Within r²SCAN, Au15AgSn4 [P4/mmm] is found to have a mean atomic volume of 18.7 Å³/atom.
MgCu2Zn3O6 [P31m] was studied in r²SCAN, where its mean atomic volume equals 11.7 Å³/atom.
CsVN2 [Fd-3m] was studied in PET-OMat-S+D3(BJ) (machine-learned potential), where its mean atomic volume equals 18.2 Å³/atom.
Lu3Se2S [Immm] was studied in PET-MAD-S 1.6 (machine-learned potential), where its mean atomic volume equals 21.3 Å³/atom.